DFT results

Task: estimate the DFT-r2SCAN result for O_i in hexagonal N6Ta5 (P6_3/mcm) (another low site, O next to 4 Ta and 6 N, 1.79 Å from the nearest ideal Ta site) (remark: the real crystal is probably full of vacancies, unlike this ideal one).
Answer: smallest ħω of the three localized O modes in a rigid host lattice 67 meV, ħω_2 of O in the frozen host (ω1 ≤ ω2 ≤ ω3) 106 meV and ħω_max of the three O modes (fixed host) 106 meV